{"formula": "Rb2SnCl6", "sg": "Fm-3m", "case": "(110) surface, ending in 2 Cl over Rb2SnCl2", "xc": "r²SCAN+rVV10", "surface formation energy [J m⁻²]": 0.20}
{"formula": "Pr2Ni2Sn", "sg": "Immm", "case": "(011) surface, ending in PrNi over Sn", "xc": "r2SCAN", "surface formation energy [J m⁻²]": 1.13}
{"formula": "Ga(IO₃)₃", "sg": "P6₃", "case": "(10-10) slab, outermost layer O, subsurface O, I and O", "xc": "r2SCAN", "surface formation energy [J m⁻²]": 0.45}
{"formula": "aluminum molybdenum oxide AlMoO₄", "sg": "Cmmm", "case": "(010) slab, outermost layer O, subsurface AlMoO₂", "xc": "r²SCAN+U", "surface formation energy [J m⁻²]": 0.77}
{"formula": "cesium niobium chloride Cs₃Nb₂Cl₉", "sg": "P6₃/mmc", "case": "(0001) slab, outermost layer Cs, subsurface 3 Cl", "xc": "r²SCAN+rVV10", "surface formation energy [J m⁻²]": 0.18}
{"formula": "CrSiF₆", "sg": "P-1", "case": "(010) slab, outermost layer F, subsurface 2 F", "xc": "r²SCAN+U", "surface formation energy [J m⁻²]": 0.20}
{"formula": "Heusler Ni₂MnIn", "case": "(100) slab, outermost layer half a layer of Ni, subsurface MnIn", "xc": "r2SCAN", "surface formation energy [J m⁻²]": 1.91}
{"formula": "Pd₂Ag intermetallic", "sg": "I4/mmm", "case": "(101) slab, outermost layer half a layer of Ag, subsurface Pd", "xc": "r2SCAN", "surface formation energy [J m⁻²]": 1.54}